crystal	symmetry	theory	remark	excess of the least direct gap over the band gap by DD-r2SCANH [eV]
MgZn7Pd2O10	No. 25	DD-r2SCANH with spin-orbit coupling	-	0.63
CaGeSeO6	No. 188	DD-r2SCANH with spin-orbit coupling	-	0.22
Y3ScO6	No. 206	DD-r2SCANH with spin-orbit coupling	-	0.00
scheelite LiYF4	-	DD-r2SCANH with spin-orbit coupling	-	0.00
AgAl3Sb2Te2	No. 115	DD-r2SCANH with spin-orbit coupling	-	0.00
LiVO3	No. 161	DD-r2SCANH	-	0.30
RaSnF6	No. 148	DD-r2SCANH with spin-orbit coupling	-	0.03
ilmenite-type MgSiO3	-	DD-r2SCANH	-	0.10
BaLa4Si3O13	No. 174	DD-r2SCANH with spin-orbit coupling	-	0.00
MgTiAs2O8	Cmm2	DD-r2SCANH with spin-orbit coupling	-	0.07
CdBeTe2	No. 115	DD-r2SCANH with spin-orbit coupling	-	0.13
CuMg2ScTe4	I-42m	DD-r2SCANH with spin-orbit coupling	-	0.13
Cs2In2O3	No. 198	DD-r2SCANH with spin-orbit coupling	-	0.00
SrSiTeO6	No. 149	DD-r2SCANH with spin-orbit coupling	-	0.16
CsKHgGe	No. 40	DD-r2SCANH with spin-orbit coupling	-	0.14
K4ZnO3	No. 9	DD-r2SCANH with spin-orbit coupling	-	0.02
ErLuH2O2	No. 115	DD-r2SCANH	4f levels left out	0.47
ThFe4Sb12	No. 204	DD-r2SCANH with spin-orbit coupling	-	0.26
Ti(SeO3)2	Pa-3	DD-r2SCANH with spin-orbit coupling	-	0.00
Sc4In2O9	P-3c1	DD-r2SCANH with spin-orbit coupling	-	0.00
HgGeF6	No. 84	DD-r2SCANH with spin-orbit coupling	-	0.08
Al2SiO5	No. 44	DD-r2SCANH	-	0.00
HgZn2AsI3	No. 25	DD-r2SCANH with spin-orbit coupling	-	0.02
Au7InGa3Rh3O14	No. 146	DD-r2SCANH with spin-orbit coupling	-	0.46